Computed values

formula, system, method, remark, result
"Ir(111), with a quarter layer of O in fcc hollows (2×2)", "C atom (bonded to 3 H and C; C-C 1.53 Å) of intact adsorbed tBuNH2, coverage 0.98 per nm²", r2SCAN ΔSCF on r2SCAN+rVV10 geometries, not checked against measurements, "initial-state part of the C 1s shift (relative to C bonded to 3 H and C in gaseous tBuNH2, 1.53 Å from its heavy neighbour, after adding the adsorbate-free surface's work function) 1.66 eV"
hydroxyl-covered monoclinic HfO2(-111) with OH densities of 2.3 nm⁻² (terminal) and 2.3 nm⁻² (bridging), "C atom (in C10H14IrO4; bonded to O and 2 C; one of 4 alike) of the adsorbed product of the step O-H* + Ir(acac)3 → O-Ir(acac)2* + Hacac, adsorbate coverage of 0.76 per nm²", r2SCAN ΔSCF on r2SCAN+rVV10 geometries, not checked against measurements; the product may have lower forms, initial-state part of the C 1s shift (relative to C bonded to O and 2 C in gaseous Ir(acac)3) 0.98 eV
1 ML H(fcc)/Ru(0001), "C atom (in C16H40N4Ta, which has no bond to the surface; bonded to N and 3 C) of reacted Ta(NtBu)(NEt2)3 (turned into C16H40N4Ta (with H from the slab, with no bond to the surface)), adsorbate coverage of 0.63 per nm²", r2SCAN ΔSCF on r2SCAN+rVV10 geometries, not checked against measurements; other products may be lower, "initial-state part of the C 1s shift (relative to C bonded to N and 3 C in gaseous Ta(NtBu)(NEt2)3, after adding the adsorbate-free surface's work function) 2.18 eV"
bare TiN(100), "C atom (bonded to 3 H and N; one of 8 alike) of intact adsorbed Zr(NMe2)4, coverage 0.86 per nm²", r2SCAN ΔSCF on r2SCAN+rVV10 geometries, not checked against measurements, "initial-state part of the C 1s shift (relative to C bonded to 3 H and N in gaseous Zr(NMe2)4, a mean over 8 such atoms, after adding the adsorbate-free surface's work function) 0.40 eV"